Computed values

Task: estimate the transition-state theory on optB88-vdW//r2SCAN+rVV10 result for the reaction HfCp(NMe2)3 → C11H22HfN3* + H* (by C-H scission; HfCp(NMe2)3 = (cyclopentadienyl)tris(dimethylamido)hafnium) at a full inhibitor layer of trichloro(propyl)silane (bound by Si(nPr)Cl3 → SiC3H7* + 3 Cl*; 1.3 per nm²) on bare tungsten(110) (A = 1.48 nm², P = 10 Pa) (remark: not checked against measurements; the inhibitors move aside, over an unknown barrier; with estimated vibrations).
Answer: Arrhenius Ea of the reaction from the adsorbed state at 250 °C 0.65 eV, log10 of the surface reaction rate constant relative to the adsorbed state, k in s⁻¹, T = 250 °C 6.8, log10 of the rate constant of the reverse reaction in s⁻¹ at 250 °C 3.7 and lg of the reactive collision probability at the surface at 250 °C -5.5

Q: What does HSE06 at r2SCAN's lattice give for Mg on Si's site next to N on O's site in alpha-quartz SiO2 [P3221] (charge +2, C1 symmetry)?
A: The minimum N-O bond distance at the defect site is 1.300 Å.

Q: What does r2SCAN give for F_O in low-density a-InGaZnO4 (5.24 g/cm³) (oxygen position formerly bound to gallium (1.82 Å), zinc (1.90 Å) and indium (2.11 Å)) (remark: a learned potential made the glass; not checked against measurements; one site in one model)?
A: The energy of the oxygen vacancy filling reaction with half a molecule of F2 (defect charge 0 unfilled and +1 filled, Fermi level at the conduction band minimum, negative if favoured) is -4.52 eV and the energy of the oxygen vacancy filling reaction with half a molecule of F2 (defect charge +2 unfilled and +1 filled, Fermi level at the conduction band minimum, negative if favoured) is -5.04 eV.

Task: estimate the PBEsol ΔSCF on r2SCAN+rVV10 geometries result for a Si atom (bonded to 3 H and N) of intact adsorbed SiH3(NiPr2) on Mo(110), with half a layer of O in threefold hollows (2×1) (coverage 0.89 per nm²) (remark: its lab check passed, but had no case like this; at best metastable, as a reacted form is lower).
Answer: silicon 2p3/2 electron binding energy below the Fermi level after calibration against a single experimental peak 100.60 eV

Task: estimate the HSE06 result for the Ni_Ge defect in orthorhombic GeSe (remark: this method missed its lab check on levels).
Answer: zero-phonon transition energy for electron capture by the q = 0 defect 0.75 eV, E_rel (e⁻ capture at q = 0) 0.21 eV, avg. phonon energy (e⁻ capture at q = 0) 17 meV, S (Huang–Rhys, lower bound) for e⁻ capture at q = 0 12.4, classical electron capture barrier for charge state 0 0.33 eV and peak photon energy emitted if electron capture by the 0 charge state is radiative 0.54 eV

Q: What does r2SCAN+rVV10//rev-vdW-DF2 give for the reaction CH3CH2CH2* → CH3CHCH2* + H* on Ru(0001) (remark: the same calculation in rev-vdW-DF2 missed its lab check)?
A: The intrinsic activation energy of the surface step, from the adsorbed reactant is 0.09 eV.

Q: What does LAK give for cubic Sc4Rh7Ge6 [Im-3m] (cell and coordinates from the r²SCAN meta-GGA)?
A: The Fermi velocity averaged over the Fermi surface is 3.66 ×10⁵ m/s.

Q: What does rev-vdW-DF2//r2SCAN+rVV10 give for the reaction Mo(NtBu)2(NMe2)2 → Mo(NtBu)2(NMe2)* + NMe2* (Mo(NtBu)2(NMe2)2 = bis(tert-butylimido)bis(dimethylamido)molybdenum) at a full inhibitor layer of bis(dimethylamino)dimethylsilane (bound by SiMe2(NMe2)2 → SiC4H12N* + C2H6N*; 1.1 per nm²), less one molecule per cell, on bare TiN(100) (1.78 nm² cell) (remark: not checked against measurements)?
A: The ΔE_rxn (separated reactants → adsorbed products) is -2.69 eV.

Q: What does r2SCAN molecular dynamics give for a recoiling O atom in Al2O3 (corundum structure, bonded to 4 Al, 190-atom cell at 0 K, kicked along [1 -0.64 -0.36 -0.5], 54° from pointing at a bonded neighbour, on a line that passes 0.7 Å from the O atom 2.6 Å ahead) (remark: this method missed its lab check in oxides; from the kinematics of one head-on collision with a free atom)?
A: The E_min of H ions to transfer Ed (any surviving defect) is 139 eV, the E_min of He ions to transfer Ed (any surviving defect) is 48.6 eV, the E_min of B ions to transfer Ed (any surviving defect) is 32.3 eV, the E_min of F ions to transfer Ed (any surviving defect) is 31.3 eV, the E_min of Ar ions to transfer Ed (any surviving defect) is 38.1 eV and the E_min of As ions to transfer Ed (any surviving defect) is 53.6 eV.

Task: estimate the r2SCAN+rVV10 result for monoclinic (P21/c) HfO2 (clamped to the polar phase's (001) plane at +3% biaxial strain, in its own lowest orientation).
Answer: mean Bader net atomic charge on hafnium 2.72 e and mean Bader net atomic charge on oxygen -1.36 e

Task: estimate the RPBE result for the Σ53 (6-41)[11-2] symmetric tilt grain boundary in fcc Ir (remark: not checked against measurements).
Answer: separation work 3.78 J/m2

Q: What does harmonic transition-state theory on optB88-vdW//rev-vdW-DF2 give for the reaction Ni(CH2CHCH2)(Cp)* + H* → Ni(Cp)* + CH3CHCH2* on Ni/Si-terminated NiSi(111) (remark: the same calculation in rev-vdW-DF2 missed its lab check on barriers; the barrier may be far too high, as the path may not begin at the reactant's lowest pose; only an estimate, as no saddle converged)?
A: The log10 k_fwd (s⁻¹ per site, unit coverages) at 200 °C is -1.6, the log10 k_fwd (s⁻¹ per site, unit coverages) at 300 °C is 1.0, the log10 k_fwd (s⁻¹ per site, unit coverages) at 400 °C is 2.8 and the log10 of the reverse rate constant in s⁻¹ at 300 °C, per site at unit coverages is -15.5.